formula	space group	theory	result
In1 Te3 Y1 Zn1	Cmcm, No. 63	r2SCAN+rVV10 shifted to the HSE06 gap	calculated absorption onset relative to the band gap 0.45 eV; photon energy hν at the 10 per micron onset of direct absorption 2.53 eV; direct optical absorption coefficient α at λ = 589 nm 3.8 per μm; ideal solar conversion efficiency of a 0.5 micron thick PV cell without phonon-assisted absorption 20.8 %
C1 Ti2 Zn1	P6₃/mmc, No. 194	r2SCAN	electric field gradient V_zz at Ti 2.65 ×10²¹ V/m²; η_Q(Ti) 0.00; absolute value of the nuclear quadrupole coupling constant of titanium 15.8 MHz; highest Ti NQR frequency 3.40 MHz; electric field gradient V_zz at Zn -10.8 ×10²¹ V/m²; η_Q(Zn) 0.00
Ag2 As1 Cs4 P1	Amm2, No. 38	r2SCAN+rVV10	density-of-states mass of conduction electrons 0.69 m_e; N_C (300 K) 1.5e+19 per cm³; spacing of the two lowest CBs 0.48 eV; hole effective mass 1.6 m_e; valence band DOS mass 1.5 m_e; effective density of states in the valence band at 300 K 4.7e+19 per cm³
Co2 Pt1	I4₁/amd, No. 141	r2SCAN	cell volume per atom 12.6 A^3/atom
O6 Sc1 Ti1 V2	R3, No. 146	r2SCAN+U	density-of-states mass of conduction electrons 28 m_e; N_C (300 K) 3.7e+21 per cm³; energy offset of the next same-spin conduction band 0.45 eV; hole effective mass 27 m_e; valence band DOS mass 22 m_e; effective density of states in the valence band at 300 K 2.6e+21 per cm³
Ag5 Hf3	P4/mmm, No. 123	r2SCAN	average QTAIM charge of Hf 0.45 e; average QTAIM charge of Ag -0.27 e
Ba1 In6 Pd4	P6̄m2, No. 187	r2SCAN	elastic modulus c11 124 GPa; elastic modulus c12 63.1 GPa; elastic modulus c13 67.2 GPa; elastic modulus c33 129 GPa; elastic modulus c44 37.8 GPa
Ca1 Ga4 La1 Ni2	Amm2, No. 38	r2SCAN	density of states at the Fermi energy 0.52 per eV per atom
C14H14CoN2O4	P-1	r2SCAN+rVV10	occupation n_2p per N atom 3.4; centre of gravity of the occupied N 2p states with respect to the top of the valence band -5.42 eV; occupation n_1s per H atom 0.6; centre of gravity of the occupied H 1s states with respect to the top of the valence band -6.58 eV; occupation n_3d per Co atom 7.2; centre of gravity of the occupied Co 3d states with respect to the top of the valence band -1.86 eV
Mg1 O16 Ti3 V5	P1, No. 1	r2SCAN+U	electron effective mass at 10° from the b axis 2.4 m_e; electron eff. mass (10° off the (100) normal) 6.2 m_e
C1 Pd2 V2	R3̄m, No. 166	r2SCAN	V–C nearest-neighbor distance 2.00 Å; V–Pd nearest-neighbor distance 2.66 Å
Au8 In3	C2/m, No. 12	r2SCAN	elastic modulus c46 -1.6 GPa
C₁₆H₁₆FN₃O₄	P1̄, No. 2	r2SCAN+rVV10	m_e* along a 2.7 m_e; effective mass of electrons (11° from the normal to the a–c plane) 24 m_e
H1 K4 P1	C2/c, No. 15	r2SCAN+rVV10	average QTAIM charge of K 0.71 e; average QTAIM charge of P -2.04 e; average QTAIM charge of H -0.81 e
Mo1 Ta5 W4	P4/mmm, No. 123	r2SCAN	occupation n_5d per Ta atom 4.0; centroid of the occupied Ta 5d PDOS (E_F = 0) -2.10 eV; occupation n_5d per W atom 5.0; centroid of the occupied W 5d PDOS (E_F = 0) -2.02 eV; occupation n_4d per Mo atom 5.3; centroid of the occupied Mo 4d PDOS (E_F = 0) -1.92 eV
Ba4Rh2Ag5	P2/m	r2SCAN	intensity reflection coefficient at 450 nm 44 %; intensity reflection coefficient at 550 nm 48 %; intensity reflection coefficient at 633 nm 48 %; intensity reflection coefficient at 650 nm 48 %
Al1 Ge1 Ni4	Pmc2₁, No. 26	r2SCAN	hyperbolic spectral bandwidth Δ(ħω) 0.00 eV; mean ε2 over 800–2500 nm (interband only, no Drude term) 54
K3 Np1 Te6 Y2	C2/m, No. 12	HSE06	calculated electronic band gap 1.63 eV
Co6 Sc12 Sn1	Im3̄, No. 204	r2SCAN	absolute value of the nuclear quadrupole coupling constant of cobalt 64.2 MHz; highest Co NQR frequency 13.1 MHz; electric field gradient V_zz at Sn 0.00 ×10²¹ V/m²
Au1 Cu3 Sn4 Sr2	P4̄m2, No. 115	r2SCAN	occupation n_5p per Sn atom 3.3; centroid of the occupied Sn 5p PDOS (E_F = 0) -2.72 eV
Ag1 F6 Mg1	P3̄1c, No. 163	r2SCAN	formation enthalpy -1.99 eV atom⁻¹
Ca3Mg2Pt3In	Amm2	r2SCAN	absolute value of the nuclear quadrupole coupling constant of indium 81.9 MHz; highest In NQR frequency 12.9 MHz
Na3 Np2 S6 Sr1	C2/m, No. 12	r2SCAN	net spin moment 0.58 Bohr magnetons per atom
Ir1 Rh1 Sr2 Zn6	R3̄m, No. 166	r2SCAN	occupation n_4d per Rh atom 9.0; centroid of the occupied Rh 4d PDOS (E_F = 0) -2.63 eV; occupation n_5d per Ir atom 8.7; centroid of the occupied Ir 5d PDOS (E_F = 0) -2.65 eV; occupation n_3d per Zn atom 10; centroid of the occupied Zn 3d PDOS (E_F = 0) -7.29 eV
Al13 Au9 Ba4	P6̄m2, No. 187	r2SCAN	average QTAIM charge of Ba 1.22 e; average QTAIM charge of Au -2.59 e; average QTAIM charge of Al 1.42 e
Co1 Pt2 Rh1	Cmmm, No. 65	r2SCAN	net spin moment 0.81 Bohr magnetons per atom
21R-Ba₇Ca₂Mn₅O₂₀	-	HSE06	calculated smallest direct gap 2.75 eV
Co4 Fe1 Hf5	P4/mmm, No. 123	r2SCAN	bulk elastic modulus 152 GPa
La3 Rh1	Pnma, No. 62	r2SCAN	formation enthalpy -0.47 eV atom⁻¹
Ba3 O7 Ru1 Sn1	I4mm, No. 107	r2SCAN	net magnetization 0.14 T; P(E_F) -90 %
As2 Mn1 Rh1	P3̄m1, No. 164	r2SCAN	density of states at the Fermi energy 0.34 per eV per atom
Al1 Au3 Ca2 Zn4	P4̄m2, No. 115	r2SCAN	cell volume per atom 19.5 A^3/atom